Simulation summary

Within DFT (PBEsol), Nb2VN3 (I4/mmm) is found to have a net magnetic moment μ of 0.11 μ_B/atom.
ScNi2Cd (Fm-3m) (on the lattice of ScPd2Cd) was studied in WC, where its net magnetic moment μ equals 0.00 μ_B/atom.
Ba2CaMnO6 (Fm-3m) was studied in rMS-RPBEl, where its net magnetic moment μ equals 0.10 μ_B/atom.
Within DFT (r2SCAN), trigonal Ni$_7$Pt$_2$ (P$\bar{3}$1m) is found to have a net magnetic moment μ of 0.65 μ_B/atom.
Within mBEEF, rhombohedral Ti$_3$MnS$_6$ (R$\bar{3}$) is found to have a net magnetic moment μ of 0.33 μ_B/atom.
AuCrS2 (P2/c) was studied in DFT-LDA (remark: not the ground state), where its net magnetic moment μ equals 0.75 μ_B/atom.
Within revTPSS, orthorhombic MnFe (Cmme) is found to have a net magnetic moment μ of 1.50 μ_B/atom.
Within vdW-DF2, cubic MnNi$_{15}$ (Pm$\bar{3}$m) is found to have a net magnetic moment μ of 0.69 μ_B/atom.
Mn3Ge (Pm-3m) was studied in PBEsol+SOC, where its net magnetic moment μ equals 1.25 μ_B/atom. As measured, Mn3Ge (D0_22, I4/mmm) has a saturation moment per atom of 0.23 μB (298 K, composition Mn3.4Ge).
trigonal RuAuF$_6$ (P$\bar{3}$1c) was studied in r2SCAN+D3(BJ), where its net magnetic moment μ equals 0.38 μ_B/atom.
Within hybrid DFT (HSE06), tetragonal BaLaCoRuO$_6$ (I$\bar{4}$) is found to have a net magnetic moment μ of 0.60 μ_B/atom.
Ba2VInAl2S8 (P-42m) was studied in B1WC, where its net magnetic moment μ equals 0.14 μ_B/atom.
SmCo2P2 (I4/mmm) (+1.6% uniaxial strain along [001]) was studied in DFT (PBEsol), where its net magnetic moment μ equals 1.35 μ_B/atom.
Fe6PtNi (P4/mmm) (P4/mmm order with 33% unlike pairs) was studied in MS-B86bl, where its net magnetic moment μ equals 2.21 μ_B/atom.
Ba1 Fe1 O6 Sc1 Sr1 (F-43m, no. 216) was studied in TM, where its net magnetic moment μ equals 0.30 μ_B/atom.
Within hybrid DFT (HSE06), tetragonal CrAl$_8$ (I4/mmm) is found to have a net magnetic moment μ of 0.44 μ_B/atom.